{"formula": "hexagonal Cs3 Li1 Na2 Sb2", "sg": "P63/mmc, #194", "case": "gap: HSE06, wavelength: 589, thickness: 50", "xc": "r2SCAN with independent particles and HSE06's gap, at long wavelengths", "long-wave refractive index by independent particles": 2.52, "long-wave birefringence by independent particles": 0.041}
{"formula": "hexagonal Ca1 Li1 P1", "sg": "P63/mmc, #194", "xc": "r2SCAN+rVV10", "volume [Å³/atom]": 19}
{"formula": "rhombohedral Cs3 I5 K1 Rb1", "sg": "R3m, #160", "xc": "G0W0@r2SCAN (with r2SCAN's spin-orbit coupling added)", "calculated least direct gap by G0W0 with spin-orbit coupling [eV]": 5.91, "calculated excess of the least direct gap over the band gap by G0W0 with spin-orbit coupling [eV]": 0.00}
{"formula": "B2 NiGa", "sg": "Pm-3m, #221", "xc": "r2SCAN", "density [g/cm³]": 8.95, "energy above competing phases [meV/atom]": 40, "cohesive energy [eV/atom]": 4.11, "states at Fermi level [per eV per atom]": 0.40}
{"formula": "monoclinic Cl1 In1 S3 Zr1", "sg": "P21/m, #11", "xc": "r2SCAN+rVV10", "net moment [μB/atom]": 0.0}
{"formula": "orthorhombic Gd2 H4 Ir1 Pt1", "sg": "Amm2, #38", "xc": "r2SCAN", "energy of formation [eV/atom]": -0.8}
{"formula": "RbNbO3", "sg": "R3m", "xc": "HSE06", "net moment [μB/atom]": 0.0}
{"formula": "rhombohedral I2 Pb3 Se3 Sn1", "sg": "R3m, #160", "xc": "HSE06", "calculated least direct gap [eV]": 1.08}
{"formula": "trigonal Be2 C5 V4", "sg": "P-3m1, #164", "xc": "r2SCAN", "volume [Å³/atom]": 8}
{"formula": "monoclinic Br1 Cl1 Si1", "sg": "P21/m, #11", "xc": "HSE06", "calculated band gap [eV]": 2.7}
{"formula": "BiCu2I2", "sg": "P-3m1", "xc": "r2SCAN+rVV10", "volume [Å³/atom]": 29}
{"formula": "NaMgAs", "sg": "P4/nmm", "xc": "DD-RSH-CAM with spin-orbit coupling", "calculated band gap [eV]": 2.0}
{"formula": "cubic C1 Lu1 Rh3", "sg": "Pm-3m, #221", "xc": "r2SCAN", "density [g/cm³]": 11.78, "energy above competing phases [meV/atom]": 27, "cohesive energy [eV/atom]": 6.24, "states at Fermi level [per eV per atom]": 0.08}
{"formula": "orthorhombic B2 Na1 O6 Ta1", "sg": "Pna21, #33", "xc": "r2SCAN", "volume [Å³/atom]": 13}
{"formula": "cubic As1 Rh2", "sg": "Fm-3m, #225", "xc": "r2SCAN", "phonon-limited resistivity at 300 K along the best direction in r2SCAN [μΩ cm]": 4.54, "ratio of the highest to the lowest resistivity by direction in r2SCAN": 1, "phonon-limited resistivity at 77 K by Ziman's formula in r2SCAN [μΩ cm]": 0.69, "rise of the phonon-limited resistivity with temperature at 300 K in r2SCAN [% per K]": 0.36, "Drude lifetime of the electrons at 300 K [fs]": 27.1, "plasma energy in r2SCAN [eV]": 6.31}
{"formula": "hexagonal H6 K2 Zr1", "sg": "P-62m, #189", "xc": "r2SCAN+rVV10", "density [g/cm³]": 2.56, "energy above competing phases [meV/atom]": -89, "cohesive energy [eV/atom]": 2.87}